DFT results

Compound; Space group; Case; Functional; Remark; Result
β-Si3N4; -; Bi atom occupying a Si lattice site (Bi_Si), charge 0, spin 1/2, about Cs symmetry, nucleus: Bi with 4 N at 2.09 to 2.11 Å, part of the defect, 2.11 Å from the atom with the most spin; r²SCAN on HSE06 geometries; this charge is never the stable one; Voronoi atomic spin population ρ 0.207 electrons
Rh; Fm-3m; randomly placed W atoms on Rh sites, 5.8 per 100 lattice sites; r²SCAN on PBEsol geometries; -; electronic density of states at the Fermi energy, N(E_F) 1.1 states/(eV atom)